Simulation summary

| compound | space group | system | functional | remark | result |
|---|---|---|---|---|---|
| Zn2SSe | P3m1 | (11-20) surface, 5.9 Å film | PBE | - | EA 3.7 eV |
| vacancy-ordered double perovskite Cs2TeI6 (111) | - | film 20.1 angstroms in thickness | PBE | - | EA 4.3 eV |
| Ge3Sn3N8 | C2, #5 | substitutional aluminum on the germanium site (site 1 of 2), x_Al = 8.33% | PBEsol | - | a-axis lattice constant 9.992 Å; b 7.154 Å; lattice parameter c 6.986 Å; average distance from the impurity site to the 4 nearest atoms 1.874 Å; volumetric strain based on volume per atom 0.251 % |
| Sn3Se2S4 | - | free-standing 2D crystal | r2SCAN | - | calculated largest eigenvalue gap in the neighborhood of the Fermi level 1.574 eV; calculated HOMO-LUMO gap 1.574 eV |
| WMo3S4Te4 | P3m1 | Cl substituting for S (site 3 of 4), 1 in 16 | LDA | - | calculated HOMO-LUMO gap 0.000 eV |
| AlIn3O6 | Cm, #8 | - | PBEsol | - | CBM effective mass 0.19 m₀ |
| rammelsbergite (NiAs2) | Pnnm, #58 | (100) face, film 4.7 angstroms in thickness | r2SCAN | doubtful: it includes the strain energy of another functional's geometry | surface energy σ 1.5 J/m2 |
| MoWTa2 | C2/m, #12 | substitutional bismuth on the tungsten site, x_Bi = 12.5% | PBEsol | - | density of states N(E) averaged over approximately E_F ± 0.4 eV 0.716 states/eV per atom |
| β-PbO | Pbcm | sheet, 1 layer | PBE+D3(BJ) | - | formation energy from the elements -1.0 eV per atom |
| purple plague (Al2Au) | - | (110) face, film 10.7 angstroms in thickness | PBE | - | vacuum work function 4.6 eV |
| InHg2 (100) | I4/mmm, #139 | film 9.2 angstroms in thickness | PBEsol | - | calculated energy band gap 0.0 eV |
| wurtzite LiCl (11-20) | - | film 9.8 angstroms in thickness | PBE+D3(BJ) | doubtful: it includes the strain energy of another functional's geometry | surface energy σ 0.3 J/m2 |